At the r2SCAN+rVV10 level, Si0.31Al0.05Te0.64O1.975 glass (remark: a learned potential made the glass) shows a density ρ of 4.610 g/cc, a Young modulus of 51.5 GPa, an average cation CN of 4.04, an average bond distance of 1.846 Å and an energy of formation from the elements of -1.75 eV per atom.